{"compound": "3C-SiC", "space_group": "F-43m", "system": "interstitial Al, charge +3, no free-carrier scattering, 1e20 defects/cm³", "method": "PBEsol (partly with r2SCAN force constants) + T-matrix and Boltzmann transport", "remark": "the same calculation in r2SCAN missed its lab check on dopants that give free carriers; the defect's scattering is probably a little low; may not be converged in the phonon mesh", "phonon thermal conductivity at 300 K including only the defect's force-constant perturbation and not its mass [W/mK]": 294}